compound, symmetry, system, theory, remark, result, measured
NbZr3N4, "Pm-3m, No. 221", -, rev-vdW-DF2, -, calculated electronic band gap 0.0 eV, -
Ba2TiPbO6, P4/mmm, -, DFT (LDA), doubtful: it includes the strain energy of another functional's geometry, formation energy per atom -2.7 eV atom⁻¹, -
ordered In0.25Ga0.75Sb, "P-43m, No. 215", "-2.25% biaxial strain in the (111) plane, other dimensions held", DFT-PBE, -, average nearest-neighbor distance 2.675 Å; minimum distance from In to its nearest neighbors 2.777 Å; maximum first-shell bond length around indium 2.789 Å, -
FeBiO3, Pm-3m, -, PW91, -, calculated electronic band gap 0.0 eV, -
Al2InN3, "Cc, No. 9", -, DFT-PBEsol, -, lattice constant a 9.738 Å; cell length b 5.639 Å; lattice parameter c 6.108 Å; crystallographic density Dx 4.894 g/cm3; average nearest-neighbor distance 1.928 Å; lattice angle β of the conventional cell 121.5 °, -
TiSiC2, "P6_3mc, No. 186", +2% biaxial strain in the (0001) plane, PET-OMAD-S (machine-learned potential), -, lowest optical-branch frequency at the BZ center (negative for an imaginary mode) 114.4 cm-1, -
GeSi2O6, "C222, No. 21", +3% biaxial strain in the (001) plane, PW91, -, electron band mass 0.54 m_e, -
rutile vanadium dioxide, -, -, AM05, -, net spin moment 0.3 μB/atom, -
Zr3HfC2N2, "Cm, No. 8", -, PET-MAD-S 1.6 (machine-learned potential), without LO-TO splitting, ω_max(Γ) 606 cm-1, -
MoNbS4, "Cm, No. 8", on the lattice of NbMoSe4, r2SCAN+rVV10, -, average nearest-neighbor distance 2.454 Å; average distance from the S site to its 3 nearest neighbors 2.472 Å, -
CuAgLi4P2, "R3m, No. 160", -, DFT-PBE, -, calculated electronic band gap 0.7 eV, -
SrHfO3 (strontium hafnate), "P4/mbm, No. 127", -, DFT (LDA), -, formation energy per atom -3.8 eV atom⁻¹, SrHfO3 (Pnma): formation enthalpy -426.26 kcal/mol (298 K)
NiMgLi2F7, "Imma, No. 74", -, PBE+U, -, volume 12 Å3/atom, -
GaBP2, "R3m, No. 160", -1% uniaxial strain along [0001], HSE06@PBE, -, calculated electronic band gap 1.2 eV, -
ZrLiS2, "R3m, No. 160", -, DFT-PBE, -, volume 18 Å3/atom, -
ordered Ga1.5Al0.5O3, "Cm, No. 8", +1.5% biaxial strain in the (001) plane, PET-OMat-S (machine-learned potential), -, strain energy per atom 5.120 meV/atom; average in-plane stress (σxx + σyy)/2 (tensile > 0) 5.034 GPa, -
Li2Ca4ZnCd, R-3m, -, PBE+D3, -, volume 27 Å3/atom, -
Sn2Ge2SeTe3, "Cm, No. 8", +0.75% uniaxial strain along [001], GLLB-SC, -, hole effective mass (harmonic mean over directions) 0.297 m_e, -
lautite (CuAsS), Pnma, +1% biaxial strain in the (010) plane, DFT-r2SCAN, -, strain energy per atom 1.575 meV/atom; average in-plane stress (σxx + σyy)/2 (tensile > 0) 1.444 GPa, -
VN (vanadium nitride), "P-6m2, No. 187", on the lattice of TaN, DFT-r2SCAN, -, lowest optical-branch frequency at the BZ center (negative for an imaginary mode) 110.6 cm-1, -
Ru5Ir, P-6m2, "+2.4% uniaxial strain along [1-100], other dimensions held", DFT (LDA), -, strain energy per atom 14.90 meV/atom; uniaxial stress (tension positive) 14.52 GPa, -
ZrMo5N6, C2/m, -, DFT-PBEsol, -, average DOS within approximately ±0.4 eV of the Fermi level 0.396 states/eV per atom, -
SiSn, R3m, -, DFT-r2SCAN, doubtful, average DOS within approximately ±0.2 eV of the Fermi level 0.076 states/eV per atom, -
FeMnAs, "P4/nmm, No. 129", +1.5% biaxial strain in the (001) plane, DFT-PBEsol, -, lattice constant a 3.712 Å; lattice parameter c 5.711 Å; crystallographic density Dx 7.838 g/cm3; average nearest-neighbor distance 2.374 Å; minimum distance from Fe to its nearest neighbors 2.344 Å; maximum first-shell bond length around iron 2.625 Å, "unstrained FeMnAs (Cu2Sb type, P4/nmm): a = 3.735, c = 6.035 Å"